First-principles data

[HSE06] Ca₆SiGeO₂ [Fm-3m, #225] (remark: doubtful: the cell and its end members may not have kept one structure): energy of mixing from Ca3GeO and Ca3SiO in the Pm-3m structure = 0.075 meV/atom